[RPBE//rev-vdW-DF2] CH₃OH* → CH₂OH* + H* on Ru(0001) with 1.3 2,4-dimethylpentadienyl ligands per nm² preadsorbed, 1.59 nm² cell, dmpd: 2,4-dimethylpentadienyl (remark: not checked against measurements): reaction energy with each species adsorbed separately = 0.05 eV
[LAK ΔSCF on r²SCAN geometries] amorphous In-Ga oxide (In:Ga = 1:2), Ga atom (with a share of the trapped electrons; neighbours O at 1.85, 1.90 and 1.96 Å; nearest metal In at 2.70 Å; 1.51 Å from the defect) at an O vacancy (charge 0; the missing O was bonded to 1 In and 2 Ga; nearest metals Ga at 1.5 Å, In at 1.9 Å, Ga at 2.4 Å, In at 3.2 Å and Ga at 3.6 Å) (remark: not checked against measurements; a learned potential made the glass): Ga 2p binding energy relative to the average for gallium in the defect-free film = -0.43 eV
[RPBE//r²SCAN+rVV10] SnF4(001), ligand transfer F* + AlCl2(CH3) → Cl* + AlFCl(CH3), which hands Cl to a top Sn atom (originally bonded to 6 F), 1.65 nm² cell (remark: not checked against measurements): reactant adsorption energy before reaction (negative means binding) = -0.81 eV, energy of the separated products relative to the separated reactants = -0.43 eV, reaction energy with products still adsorbed, relative to the separated reactants = -0.58 eV, energy change on desorption of the gaseous product = 0.14 eV
[r²SCAN on HSE06 geometries] monoclinic HfO2 in P21/c, La on Hf's site next to interstitial Cu, charge -1, spin 1/2, about C1 symmetry, nucleus: Hf with 7 O at 2.03 to 2.29 Å, 4.31 Å from the atom with the most spin (remark: hardly checked against measurements for such a metal; this charge is never the stable one; the orbital term is left out, and may be large; the isotropic part lacks core polarization): ¹⁷⁷Hf isotropic hyperfine parameter a_iso = 46.8 MHz, ¹⁷⁷Hf dipolar HFC A_dip (A∥ = A_iso + 2A_dip) = 1.32 MHz
[r²SCAN on HSE06 geometries] wurtzite gallium nitride, arsenic–manganese complex (As(N)–Mn(Ga)), charge 0, spin 2, about C3v symmetry, nucleus: N with 3 Ga at 1.92 to 1.93 Å and 1 Mn at 1.99 Å, 1.99 Å from the atom with the most spin, mean of 3 alike (remark: in a test radical the isotropic part was over 25% off the all-electron value): isotropic ¹⁴N hfcc = 1.66 MHz, ¹⁴N anisotropic hyperfine constant b (A∥ = a + 2b) = -0.31 MHz
[ωB97M-V with measured sublimation enthalpies and rev-vdW-DF2's formation energy of the solid] the reaction Ni(iPr-amd)2(g) + SiH4(g) → NiSi(s) + 2 CH3CH(CH3)NCHCH3(g) + 4/3 CH3CCH(g) + 2 HCN(g) + 13/3 H2(g), iPr-amd: N,N'-diisopropylacetamidinate (remark: this method missed its lab check): enthalpy of reaction at 298 K = 4.65 eV
[DFT-r2SCAN] amorphous oxide of In and Ga in the atomic ratio 2:1, O atom (bonded to 3 In and 1 Ga; 2.37 Å from the defect) at interstitial H (charge -1; as a hydroxyl; nearest metals In at 2.1 Å, In at 2.4 Å, In at 2.4 Å, In at 2.7 Å and In at 2.8 Å) (remark: not checked against measurements; a learned potential made the glass; the structure isn't a minimum in HSE06; it may ionize in a larger cell; metals trap two of the electrons, and in HSE06 such forms are almost never as stable as charge +1; without the cell's charged background, about 0.2 eV higher per unit of positive charge; with the core hole its sign may differ): ΔE_B(O 1s, initial state) with respect to the pristine-film O average = -0.07 eV, initial-state O 1s core-level binding energy shift relative to the same atom in the defect-free structure = 0.12 eV
[transition-state theory on rev-vdW-DF2//r²SCAN+rVV10] fluorinated α-Al₂O₃(0001) with 10.2 F/nm², ligand transfer F* + GaCl3 → Cl* + GaFCl2, which hands Cl to a top Al atom (originally bonded to 2 O and 2 F), 1.37 nm^2 surface supercell (remark: r2SCAN+rVV10 missed its lab check on barriers; a higher saddle may lie on the way; the products lie above the transition state; the starting site has a lower form): base-10 logarithm of the forward rate per unoccupied site in s⁻¹, from the gas at 1 Torr, 150 °C = 4.4, base-10 logarithm of the forward rate per unoccupied site in s⁻¹, from the gas at 1 Torr, 250 °C = 3.6, base-10 logarithm of the forward rate per unoccupied site in s⁻¹, from the gas at 1 Torr, 350 °C = 3.2, log10 k (k in s⁻¹) at 150 °C, starting from the adsorbed state = 6.5, log10 k (k in s⁻¹) at 250 °C, starting from the adsorbed state = 7.6, log10 k (k in s⁻¹) at 350 °C, starting from the adsorbed state = 8.3
[DFT-PBEsol] polar orthorhombic (Pca21) ZrO₂ with Sr on 6.25% of the cation sites and Ta on 12.5% of the cation sites, unstressed, one Zr₂₆Ta₄Sr₂O₆₄ SQS, +P to −P along the lowest unconstrained path located, 32 f.u. switched (remark: not checked against measurements; its saddle is one of uniform reversal): barrier height for polarization switching = 16.8 meV per formula unit
[harmonic transition-state theory on rev-vdW-DF2] reaction CH₄* → CH₃* + H* on Al-terminated Al₃Ti(110) precovered with 8.6 CH₃ per nm², cell cross-section 1.4 nm^2 (remark: this method missed its lab check on clean surfaces' barriers; the layer has a lower arrangement that the search missed; the surface itself rearranges; counts from the reactant's rearranged layer; the top may be too high, as its layer is in a higher form than the reactant's; the layer is metastable): log10(reaction probability per collision from the gas) at 300 °C, site blocking by the layer ignored = -24.7
[DFT-PBEsol] single Ta atom adsorbed at a close-packed step of Ir(100) (remark: the same calculation in r2SCAN+rVV10 missed its lab check on barriers): migration barrier on the upper terrace, by hopping = 1.534 eV, ledge diffusion barrier, hopping at the foot of the step = 1.023 eV, energy barrier for an adatom at the upper step edge to hop down to the lower terrace = 2.261 eV, excess energy of the hop-down transition state over the terrace-hop transition state = 0.944 eV, step-descent barrier by exchange, from the upper step edge = 1.392 eV, additional step-edge barrier for exchange descent, taken as descent saddle energy minus terrace saddle energy = 0.075 eV
[DFT-r2SCAN] nitrogen substituting for oxygen near the interface of amorphous Al₂O₃ on amorphous InGaZn₄O₇, site with 1 Al, 2 Ga and 1 Zn neighbors in amorphous InGaZn₄O₇, 1.0 Å away from interface 1 (remark: one site in one model; includes a wider rearrangement of the stack; the same calculation in HSE06 missed its lab check): U_eff = E(q+1) + E(q−1) − 2E(q) at q = +2 = 0.56 eV, U_eff = E(q+1) + E(q−1) − 2E(q) at q = +1 = -0.70 eV, U_eff = E(q+1) + E(q−1) − 2E(q) at q = 0 = 0.53 eV
[DFT-r2SCAN] amorphous oxide of In and Ga in the atomic ratio 3:1, O atom (bonded to 2 In and 1 Ga; 2.92 Å from the defect) at an O vacancy holding two H (charge +2; as one H on metal and a hydroxyl; the missing O was bonded to 3 In and 1 Ga; nearest metals Ga at 2.0 Å, In at 2.1 Å, In at 2.2 Å, In at 2.4 Å and In at 3.6 Å) (remark: such values missed their lab check; a learned potential made the glass): oxygen-17 quadrupolar coupling C_Q = 4.79 MHz, η_Q = 0.38
[r²SCAN+rVV10] diamond(001)-2×1 with H on all other surface sites, reaction H2O(g) → OH* + H* (dissociative adsorption) at the two atoms of one dimer (bare C and bare C), periodic surface cell, 1.01 nm² (remark: not checked against measurements): reactant adsorption energy (negative if bound) = -0.34 eV, reaction energy relative to the separated reactants = -3.03 eV
[harmonic transition-state theory on r²SCAN+rVV10//rev-vdW-DF2] reaction SiH3Cl* → SiH3* + Cl* on Si-terminated CoSi2(111) precovered with 2.7 Me-amd per nm², 1.49 nm² cell, Me-amd: N,N'-dimethylacetamidinate (remark: the same calculation in rev-vdW-DF2 missed its lab check on clean surfaces' barriers; the layer has a lower arrangement that the search missed; the saddle is mainly another motion than the bond's breaking): log10(k_f/s⁻¹) at 200 °C = 3.1, log10(k_f/s⁻¹) at 300 °C = 4.6, log10(k_f/s⁻¹) at 400 °C = 5.6
[LAK with a full core hole on r²SCAN geometries] amorphous oxide of In and Zn in the atomic ratio 5:1, O atom (neighbours Zn at 1.97 Å (which has 4 O), In at 2.10 Å (5 O), Zn at 2.10 Å (4 O), In at 2.33 Å (6 O); 1.61 Å from the defect) at an O vacancy (charge +2; the missing O was bonded to 1 In and 2 Zn; nearest metals Zn at 2.0 Å, Zn at 2.1 Å, In at 2.3 Å, Zn at 3.2 Å and In at 3.6 Å), broadening = 1 eV, energy calibrated to expt. ZnO peak (remark: such values missed their lab check; a learned potential made the glass): O K-edge XANES onset energy at σ = 0.25 Mb = 531.22 eV, O K-edge XAS intensity-weighted average energy (IWAE, 528–548 eV) = 538.31 eV, position of the 1st of 3 absorption peaks at the O K edge = 532.9 eV, absorption peak position E_peak at the O K edge (peak 2 of 3) = 534.9 eV, O K-edge absorption peak energy (3rd of 3 peaks) = 541.4 eV
[r²SCAN + T-matrix and Boltzmann transport] zinc-blende gallium antimonide, tantalum substituting for gallium, neutral charge state, spin moment 2 μ_B, defect density 1×10²⁰ cm⁻³ (remark: this method missed its lab check; leaves out scattering by the defect's spin or reorientation): average inverse relaxation time for phonon-defect scattering at 0.5 THz = 0.15 ns⁻¹, average inverse relaxation time for phonon-defect scattering at 1 THz = 4.0 ns⁻¹, average inverse relaxation time for phonon-defect scattering at 1.5 THz = 66 ns⁻¹, average inverse relaxation time for phonon-defect scattering at 2 THz = 40 ns⁻¹, average inverse relaxation time for phonon-defect scattering at 3 THz = 5.7 ns⁻¹
[harmonic transition-state theory on optB88-vdW//rev-vdW-DF2] loss of one H atom from adsorbed MoO(OH)Br₂ to the surface, forming MoO₂Br₂* and H*, on Si-terminated Mo₅Si₃(110) (remark: the same calculation in rev-vdW-DF2 missed its lab check on barriers; the barrier may be too low, as DFT didn't follow the whole path): log10(k_f/s⁻¹) at 200 °C = 0.1, log10(k_f/s⁻¹) at 300 °C = 2.3, log10(k_f/s⁻¹) at 400 °C = 3.9, common logarithm of the rate constant of the back reaction in s⁻¹ per site, at 300 °C and unit coverages = 3.3
[PBE0-D3(BJ)/SMD//B3LYP-D4] NH₃-promoted aqueous hydrolysis of the B–O bond in the borosilicate glass model cluster BF₂–OSi(OH)₃, microsolvated by 3 extra waters, 1 mol/L etchant, associative route (remark: this method missed its lab check): ΔG_RC relative to isolated reactants (T = 25 °C) = 3.2 kJ mol⁻¹, relative Gibbs energy of intermediate 1 (adduct, 25 °C, separated reactants = 0) = -78.9 kJ mol⁻¹, TS2 free energy referenced to the free reactants (H-transfer step, T = 25 °C) = -19.2 kJ mol⁻¹, Gibbs free energy change from the separated reactants to the second intermediate, an adduct, at 25 °C = -17.6 kJ mol⁻¹, G(product complex) − G(separated reactants) at 25 °C = -72.7 kJ mol⁻¹
[RPBE//rev-vdW-DF2] MoCl₄* → MoCl₃* + Cl* on Mo(110) precovered with 3.6 C₂H₅/nm², cell cross-section 1.12 nm^2 (remark: it may split as it lands; further bonds break past the saddle; the top lies below the separated reactants or products): reaction barrier measured from the adsorbed reactant = -0.06 eV
[DFT-r2SCAN] amorphous oxide of Ga and Zn in the atomic ratio 5:1, O atom (bonded to 3 Ga and 1 Zn; 3.33 Å from the defect) at interstitial H (charge +1; as a hydroxyl; nearest metals Ga at 2.3 Å, Zn at 2.4 Å, Zn at 2.8 Å, Ga at 3.0 Å and Ga at 3.3 Å) (remark: such values missed their lab check; a learned potential made the glass): oxygen-17 quadrupolar coupling C_Q = -1.94 MHz, η_Q = 0.76
[PBEsol on HSE06 geometries] β-gallium oxide in C2/m, no. 12, aluminum–iron complex (Al(Ga)–Fe(Ga)), charge +1, spin 2, on the Ga site with 6 O at a mean 2.00 Å and the Ga site with 6 O at a mean 2.00 Å, about C1 symmetry, nucleus: O with 1 Fe at 1.86 Å, 1 Ga at 1.90 Å and 1 Al at 1.99 Å, 1.86 Å from the atom with the most spin (remark: the ground state is unsure): isotropic ¹⁷O hyperfine constant A_iso = -7.42 MHz, A_dip(¹⁷O) (A∥ = A_iso + 2A_dip) = 2.64 MHz, net spin within the atom's Voronoi cell = 0.151 electrons
[r²SCAN+rVV10] β-Si3N4(10-10) with 4.5 NH2 and 4.5 NH per nm², after replacing 1.5 NH2 per nm² by Br, reaction NH2(surface) + HBr(g) → Br(surface) + NH3(g), 1.32 nm² cell (remark: not checked against measurements): mean ΔE_rxn from zero up to this coverage = -0.17 eV, coverage-averaged reaction energy, 0.8 nm⁻² → this coverage = -0.10 eV
[r²SCAN+rVV10] wurtzite GaN co-doped with Mg (8.33% of cation sites) and Si (8.33% of cation sites), (0001) film, biaxial strain ε = -2%, one Ga₄₀Mg₄Si₄N₄₈ quasirandom cell, lowest-lying unconstrained +P to −P path found, 48 f.u. (remark: not checked against measurements): barrier height for polarization switching = 114.5 meV per formula unit